Computed values

Within PBE, RuN (P-62m) (on the lattice of TaN) is found to have a density of states within about 0.2 eV of the Fermi level of 1.023 states/eV per atom, a spin polarisation near the Fermi level of 5.93 % and a largest spin moment on one atom of 0.567 μB. Within PBEsol, HfTaSi2 (R-3m) (+1% uniaxial strain along [11-20]) is found to have a density of states within about 0.2 eV of the Fermi level of 0.543 states/eV per atom, a mean Fermi velocity of 4.728 10⁵ m/s, an energy relative to the unstrained cell of 0.451 meV/atom and a uniaxial stress, positive in tension of 0.911 GPa.